Calculated properties

According to PBEsol ΔSCF on r²SCAN+rVV10 geometries, a C atom (in a molecule with no bond to the surface; bonded to 3 H and C; one of 2 alike) of intact adsorbed acetylacetone (enol) on hydroxylated α-Al$_{2}$O$_{3}$(0001) termination with 15.3 μ-OH/nm² (at a coverage of 0.73/nm²) (remark: not checked against measurements) has a core-level C 1s binding-energy shift (relative to C bonded to 3 H and C in gaseous Hacac, a mean over 2 such atoms) of -1.28 eV.
According to r²SCAN+rVV10, wz-Zn$_{0.67}$Mg$_{0.33}$O with La and compensating vacancies on 4.17% and 2.08% of the cation lattice sites, respectively (zero stress, single Zn$_{29}$Mg$_{16}$La$_{2}$O$_{48}$ SQS, monodomain state) has a clamped-ion piezoelectric constant e33 of -0.44 C/m², an internal-strain part of the piezoelectric constant e33 of 2.08 C/m² and a clamped-ion elastic constant C33 of 274 GPa.
According to r²SCAN+rVV10, CHF$_{3}$ adsorbed at aminated monoclinic HfO$_{2}$(001) (bridging NH$_{2}$: 3.8 nm⁻², bridging OH: 3.8 nm⁻²) (molecular adsorption, coverage 0.95 nm⁻²) (remark: not checked against measurements; the surface is metastable, as it has a lower form) has an adsorption energy (negative if bound) of -0.45 eV.
According to DD-PBE0 on HSE06 geometries, C$_\text{Si}$–F$_\text{C}$ in 4H-SiC (4H polytype, charge +2, spin 1/2, on the hexagonal site of Si and the quasi-cubic site of C, about Cs symmetry, nucleus: C with 4 Si at 1.88 to 1.89 Å, 4.42 Å from the atom with the most spin, mean of 2 alike) has an isotropic ¹³C hyperfine coupling a of 22.8 MHz, an axial ¹³C hyperfine coupling b (A∥ = a + 2b) of 1.46 MHz and a net spin on the atom (in its Voronoi cell) of 0.017 electrons.
At the r²SCAN+rVV10 level, a gain peak (mostly the O-H stretch of hydrogen-bonded OH bonded to Hf and Si) in the infrared difference spectrum (after less before, reacting groups only, field normal to the surface, 20 cm-1 line width) of the step O-H* + (O)2Hf(NEtMe)2* → (O)3Hf(NEtMe)* + HNEtMe (earlier: Hf(NEtMe)4 binds at O-H and loses NEtMe as HNEtMe, then the grafted group loses NEtMe as HNEtMe to another O-H) on a-SiO$_{2}$ with 4.1 surface OH sites per nm² (slab model with a cell area of 1.5 nm²) (remark: not checked against measurements; one small patch, and a learned potential made the glass; the product may have lower forms) shows an infrared intensity gained (per cell, as that of one line of the same height) of 5.8 km/mol.
According to DD-PBE0, an interstitial O2 molecule in amorphous In-Ga-Zn oxide (In:Ga:Zn = 1:4:1) (Fermi level at the conduction band minimum, against O2 gas) (remark: a learned potential made the glass; not checked against measurements, and a related check on crystals missed; without dispersion) has a standard deviation over sites beside voids of the formation energy (charge 0) of 0.41 eV, a standard deviation over sites beside voids of the formation energy (charge -1) of 0.36 eV and a standard deviation over sites beside voids of the formation energy (charge -2) of 0.21 eV.
According to rev-vdW-DF2//r²SCAN+rVV10, the reaction OH(surface) + 1/2 Cl2(g) → Cl(surface) + 1/2 O2(g) + 1/2 H2(g) on Ge(100)-(2×1), with one OH and one H on each dimer, and every OH on the same side of the row, after replacing 3.1 OH per nm² by Cl (1.28 nm² cell) (remark: r2SCAN+rVV10 missed its lab check on metals) has a mean reaction energy (from zero up to this coverage) of 0.96 eV.
According to HSE06 at r²SCAN's lattice, V$_\text{O}$–H$_\text{i}$ in cubic Sc$_{2}$O$_{3}$ (charge +1, C1 symmetry, local vibrational mode: the 2nd highest of 3) (remark: the H fills the vacancy) has a harmonic wavenumber of 945 cm-1.
At the r²SCAN+rVV10//rev-vdW-DF2 level, solid Gd(C9H15O2)3(phen) (C9H15O2 has SMILES CC(C)C(=O)C=C([O-])C(C)C) (hypothetical molecular crystal, P21/c, primitive cell containing 4 f.u., structure prototype: the Dy analog) (remark: the same calculation in rev-vdW-DF2 missed its lab check on differences between like compounds) shows a static sublimation energy (no vibrations) of 207.2 kJ/mol and a sublimation enthalpy at 298 K (estimated as the static energy minus 2RT) of 202.3 kJ/mol.
At the DFT-r2SCAN level, a Ni$_\text{Ti}$ center in rutile TiO$_{2}$ (spin magnetic moments of 0 and 1 μB in charge states 0 and -1, respectively) (remark: the same atoms are lower as another defect; the spin is unsure; a lower electronic state was found; depends on the cell's size; such energies were too low in their lab check) shows a vertical emission energy if radiative (electron capture at charge 0) of 1.07 eV.
At the HSE06-D3(BJ)//r²SCAN+rVV10 with a ωB97M-V cluster correction level, the etch step (*Si)2(*SiCl)CCl + HCl(g) → (*Si)2CHCl + *SiCl2 (HCl breaking the C-Si dimer bond; C in place of the reacting Si atom) on chlorine-passivated Si(100)-2×1 surface with one chlorine atom on each dimer atom (lateral cell size: 1.18 nm²) (remark: not checked against measurements) shows an adsorption energy before reaction (negative if bound) of -0.15 eV and a reaction energy (from the separated reactants to the product) of -1.41 eV.
According to DD-r²SCAN, Fe$_\text{Ga}$–H$_\text{i}$ in β-Ga$_{2}$O$_{3}$ (global-minimum configuration found for each charge state) (remark: the supercell may bias an open shell's anisotropy; not checked against measurements) has a lowest principal value of the elastic dipole (positive if it expands the crystal) (charge +1, Fermi level at the valence band top) of 4.7 eV, a middle principal value of the elastic dipole (positive if it expands the crystal) (charge +1, Fermi level at the valence band top) of 5.1 eV and a highest principal value of the elastic dipole (positive if it expands the crystal) (charge +1, Fermi level at the valence band top) of 6.8 eV.
According to rev-vdW-DF2, an adlayer of NO on Al/Cu-terminated η2-CuAl(001) (axes b < c < a) (1.23 nm² cell) has a work function (0.8 per nm²) of 4.32 eV and a mean Bader charge per adsorbate (0.8 per nm²) of -2.18 e.
At the ωB97M-V//ωB97X-D3(BJ) level, the gas-phase dissociation SbCl2(OSiMe3)⁺ → SbCl2⁺ + OSiMe3 (remark: not checked against measurements) shows a dissociation energy at 0 K of 2.97 eV.
At the RPBE ΔSCF on r²SCAN+rVV10 geometries level, a surface Mo atom (bonded to 10 Mo, and to 2 C of the adsorbate; 0.1 Å above the adsorbate-free surface's top heavy atom) beside intact adsorbed 2,2,6,6-tetramethyl-3,5-heptanedione (enol) on bare Mo(110) surface (at a coverage of 0.65/nm²) (remark: its lab check passed, but had no case like this) shows a core-level Mo 3d5/2 binding energy (from the Fermi level, calibrated to one measured line) of 227.64 eV and a core-level Mo 3d5/2 binding-energy shift (relative to the substrate's own line) of -0.26 eV.
At the r²SCAN + Landauer transport level, H solute at the Σ9 (114)[1$\bar{1}$0] STGB in fcc Ir (interstitial, 3.19 solute atoms/nm²) (remark: this method missed its lab check on pure metals' clean boundaries; a lower structure may exist; may not be converged) shows a specific resistance added to the clean boundary's of -0.041 fΩ m², a specific resistance of 0.509 fΩ m², a mean electron reflection probability of 51.0 % and a Landauer conductance per area of 1.003 ×10¹⁵ S/m².
According to LAK on r²SCAN geometries, an O atom (bonded to 2 In and 2 Zn; 3.50 Å from the defect) at an O vacancy (charge +2; the missing O was bonded to 1 In, 1 Ga and 1 Zn; nearest metals Ga at 2.2 Å, In at 2.5 Å, Zn at 2.6 Å, In at 3.1 Å and Ga at 3.5 Å) in amorphous In-Ga-Zn-O (In:Ga:Zn = 3:2:1) (remark: such values missed their lab check; a learned potential made the glass) has a quadrupole coupling C_Q of ¹⁷O of 2.39 MHz.
At the G0W0@ωB97X-D3(BJ)//ωB97X-D3(BJ) level, gaseous W(CO)2(N2) (name: dicarbonyl(dinitrogen)tungsten) (remark: not checked against measurements) shows a binding energy of occupied level 7 (counted from the highest, with levels of like energy grouped) of 15.1 eV, a binding energy of occupied level 8 (counted from the highest, with levels of like energy grouped) of 15.8 eV, a binding energy of occupied level 9 (counted from the highest, with levels of like energy grouped) of 17.5 eV, a binding energy of occupied level 10 (counted from the highest, with levels of like energy grouped) of 17.8 eV, a binding energy of occupied level 11 (counted from the highest, with levels of like energy grouped) of 19.6 eV and a binding energy of occupied level 12 (counted from the highest, with levels of like energy grouped) of 32.9 eV.
According to r²SCAN+rVV10, the reaction Te-O + H2O → Te-OH + H-O of one molecule with one Te-O bond in glassy TeO$_{2}$ (min. found across such bonds) (remark: barely checked against measurements; a learned potential made the glass; probably about 0.2 eV too low, to judge by coupled cluster on molecules; the molecule may have easier ways to react; a higher saddle may lie on the way) has a transition-state energy (relative to the free gas and the empty glass) of 0.05 eV.
At the HSE06 on r²SCAN geometries level, an O atom (of a hydroxyl; neighbours Ga at 1.88 Å (which has 4 O), Zn at 2.00 Å (5 O); H at 0.966 Å; 0.97 Å from the defect) at interstitial H (charge +1; as a hydroxyl; nearest metals Ga at 2.4 Å, Zn at 2.4 Å, Ga at 3.0 Å, Zn at 3.1 Å and Zn at 3.5 Å) in amorphous Ga-Zn oxide (Ga:Zn = 1:1) (remark: such values missed their lab check; a learned potential made the glass; the sign means little, as η is near 1) shows a quadrupole coupling C_Q of ¹⁷O of -6.74 MHz and a field-gradient asymmetry η of 0.94.
At the B2GP-PLYP-D3(BJ)//ωB97X-D3(BJ) level, the gas-phase dissociative ionization e⁻ + TePhCl → TeCl⁺ + Ph + 2 e⁻ (remark: not checked against measurements) shows a thermochemical threshold energy at 0 K of 11.59 eV.
At the r²SCAN on HSE06 geometries level, a Fe$_\text{B}$ center in zinc-blende BN (charge 0, spin 5/2, about Td symmetry, nucleus: B with 4 N at 1.54 to 1.57 Å, 5.13 Å from the atom with the most spin, mean of 12 alike) (remark: in a test radical the isotropic part was over 25% off the all-electron value) shows an isotropic ¹¹B hyperfine coupling a of 0.23 MHz and an axial ¹¹B hyperfine coupling b (A∥ = a + 2b) of 0.19 MHz.
According to r²SCAN+rVV10, a t-ZrO$_{2}$ (110) slab in vacuum (P42/nmc, 6 cation layers) (hkl in the 3.6 × 3.6 × 5.2 Å cell setting, 1 HCl/26 Å² adsorbed on each face) (remark: not checked against measurements; it may have no barrier to the lower form; sensitive to the arrangement of H; only metastable) has a mean bond length of Cl bound to 2 cations (at the face with the higher vacuum level) of 2.70 Å, a mean Bader charge of Cl bound to 2 cations (at the face with the higher vacuum level) of -0.70 e, a mean bond length of O bound to 2 cations (at the face with the higher vacuum level) of 1.98 Å, a mean Bader charge of O bound to 2 cations (at the face with the higher vacuum level) of -1.20 e, a mean bond length of O bound to 4 cations (at the face with the higher vacuum level) of 2.27 Å and a mean Bader charge of O bound to 4 cations (at the face with the higher vacuum level) of -1.38 e.
According to HSE06+rVV10 on r²SCAN+rVV10 geometries, single Pb adatom on suspended monolayer 1H (trigonal prismatic) MoS$_{2}$ with one Mo site occupied by Nb (remark: the same calculation in r2SCAN+rVV10 missed its lab check) has a binding energy (at its deepest site, against the free atom, positive if bound) of 2.82 eV, an energy relative to the free atom (at the transition state for passing through) of 4.23 eV, an energy relative to an adatom on the pristine sheet (at its deepest site) of -1.72 eV and an energy relative to an adatom on the pristine sheet (at the transition state for passing through) of 5.34 eV.